Computed values

Ba₄Pd in Pm3̄m, with the lattice vectors of Ba₄Ni; HISS; computed band-gap energy 0.00 eV
VMnFeMg in F4̄3m; PBEsol (remark: doubtful); θ_D from elastic constants 469.2 K